First-principles data

formula & system & theory & remark & log10 of the uptake rate on W(110) over that on Si3N4 (150 °C) & log10 of the uptake rate on W(110) over that on Si3N4 (250 °C) & log10 of the uptake rate on W(110) over that on Si3N4 (350 °C) \\
\hline
bare W(110) surface versus an amorphous Si3N4 surface with 4.3 NH2 per nm² and 4.3 NH per nm² & initial uptake of tetrakis(dimethylamido)hafnium after the inhibitor hexamethyldisilazane (100 Pa; a full layer wherever it stays), precursor pressure of 10 Pa & transition-state theory on rev-vdW-DF2//r2SCAN+rVV10 (no better than guessing on published processes) & this method missed its lab check on sticking probabilities; first steps on ideal surfaces, not a film's selectivity; one patch of a glass that a learned potential made; the slab has a lower form; this approach missed its lab check on selectivity & -9.7 & -7.9 & -6.6 \\